DFT results

HSE06 gives an O vacancy near the interface of HfO2/SiO2 on Si(110) (0.6 Å into the amorphous SiO2 from interface 2, the first interface of SiO2 with HfO2, at a site bonded to 2 Hf + 1 Si) (remark: one site in one model; a metastable level; not converged with the cell's size; this method missed its lab check) a Fermi energy relative to the Si VBM at which charge states +1 and 0 are equally stable of 0.55 eV, a separation of the Si conduction-band bottom from the +1/0 charge-state transition level, E_CBM − ε of 0.57 eV, a thermodynamic transition level ε(+1/0) relative to the valence band maximum of amorphous SiO2 of 4.25 eV, a (+1/0) charge transition level below the CBM of amorphous SiO2 of 3.22 eV, a thermodynamic transition level ε(+1/0) relative to the valence band maximum of amorphous HfO2 of 3.41 eV and a (+1/0) charge transition level below the CBM of amorphous HfO2 of 2.15 eV.
HSE06 predicts that near-interface N vacancy in Si4O5N2/Si(001) (distance to interface 1 = 1.7 Å, in a-Si4O5N2, Si coordination number 3) (remark: one site in one model; a metastable level; a lower state of another sort isn't counted; not converged with the cell's size; this method missed its lab check) has a Fermi energy relative to the Si VBM at which charge states 0 and -1 are equally stable of 0.28 eV, a separation of the Si conduction-band bottom from the 0/-1 charge-state transition level, E_CBM − ε of 0.84 eV, a thermodynamic transition level ε(0/-1) relative to the valence band maximum of amorphous Si4O5N2 of 2.73 eV and a (0/-1) charge transition level below the CBM of amorphous Si4O5N2 of 3.28 eV.
r²SCAN predicts that interstitial H near the interfaces of Hf0.5Zr0.5O2 on an interfacial SiO2 layer on Si(001) (2.8 Å into the amorphous SiO2 from interface 3, the second interface of SiO2 with Hf0.5Zr0.5O2, bonded to 1 O at charge +1, bonded to 1 Hf at charge -1) (remark: one site in one model; the same calculation in HSE06 missed its lab check) has a Fermi energy relative to the Si VBM at which charge states +1 and -1 are equally stable of 0.38 eV.
TASK predicts that a Si dangling bond (backed by three Si, a centre of the Pb family) near the interface of SiO2 on Si(001) (1.0 Å into the Si from interface 1) (remark: one site in one model; one charge is only metastable; the same calculation in HSE06 failed its lab check) has a Fermi energy relative to the Si VBM at which charge states +1 and 0 are equally stable of -0.44 eV.
HSE06 predicts that a near-interfacial V_Si center in a Si3N4-on-Si(001) stack (1.1 Å from interface 2 into the Si, bonds to 2 N and 2 Si) (remark: one site in one model; one charge is only metastable; includes a wider rearrangement of the stack; not converged with the cell's size; this method missed its lab check) has a Fermi energy relative to the Si VBM at which charge states +2 and +1 are equally stable of 1.98 eV, a separation of the Si conduction-band bottom from the +2/+1 charge-state transition level, E_CBM − ε of -0.86 eV, a thermodynamic transition level ε(+2/+1) relative to the valence band maximum of amorphous Si3N4 of 3.41 eV, a (+2/+1) charge transition level below the CBM of amorphous Si3N4 of 1.03 eV, a Fermi energy relative to the Si VBM at which charge states +1 and 0 are equally stable of -0.54 eV and a separation of the Si conduction-band bottom from the +1/0 charge-state transition level, E_CBM − ε of 1.67 eV.
HISS predicts that near-interface N vacancy in Si2N2O/Si(001) (distance to interface 2 = 1.7 Å, in a-Si2N2O, Si coordination number 3) (remark: one site in one model; a nearby site is lower; a lower state of another sort isn't counted; the same calculation in HSE06 missed its lab check) has a Fermi energy relative to the Si VBM at which charge states +1 and 0 are equally stable of 0.83 eV.